crystal & system & theory & remark & E_vac − E_CBM [eV] \\
\hline
Sn2TiSe6 & free-standing 2D crystal, uniaxial strain of +3% parallel to the shortest primitive vector & GGA-PBEsol & - & 5.77 \\
GeAs2STe3 & free-standing 2D crystal, with the lattice vectors of GeSb2STe3 & RPBE & doubtful & 4.91 \\